Computed values

Ca2Pd2In (space group C2/c) by DFT (r2SCAN) → modulus of rigidity (G) 26 GPa, elastic modulus (E) 68 GPa
Mg3TeSe2 (space group C2/c) by DFT (r2SCAN) → modulus of rigidity (G) 40 GPa, elastic modulus (E) 99 GPa
orthorhombic perovskite strontium hafnate (space group Pnma, no. 62) by r2SCAN+rVV10 → modulus of rigidity (G) 97 GPa, elastic modulus (E) 245 GPa [experiment: shear modulus 87.9 GPa (orthorhombic perovskite, ceramic, 298 K, 91% dense, ultrasonic pulse-echo), Young's modulus 220 GPa (perovskite, polycrystal, 91% dense)]
CaIr2GaSi (space group I4mm, no. 107) by DFT (r2SCAN) → modulus of rigidity (G) 73 GPa, elastic modulus (E) 186 GPa
ilmenite sodium bismuthate (space group R-3, no. 148) by r2SCAN+U → modulus of rigidity (G) 32 GPa, elastic modulus (E) 82 GPa
HgSH (space group P21/c) by r2SCAN+rVV10 → modulus of rigidity (G) 9 GPa, elastic modulus (E) 22 GPa
YAgCr2O8 (space group I-4) by r2SCAN+U → modulus of rigidity (G) 40 GPa, elastic modulus (E) 107 GPa
Hf3NbC4 (space group R-3m, no. 166) by DFT (r2SCAN) → modulus of rigidity (G) 206 GPa, elastic modulus (E) 490 GPa
Cd2SnSe4 (space group I-4, no. 82) by r2SCAN+rVV10 → modulus of rigidity (G) 16 GPa, elastic modulus (E) 42 GPa
Hf5NbN6 (space group C2/m, no. 12) by DFT (r2SCAN) → modulus of rigidity (G) 157 GPa, elastic modulus (E) 399 GPa
MgCd4Se5 (space group I-4, no. 82) by r2SCAN+rVV10 → modulus of rigidity (G) 15 GPa, elastic modulus (E) 41 GPa
YIn3N4 (space group Cm, no. 8) by DFT (r2SCAN) → modulus of rigidity (G) 45 GPa, elastic modulus (E) 121 GPa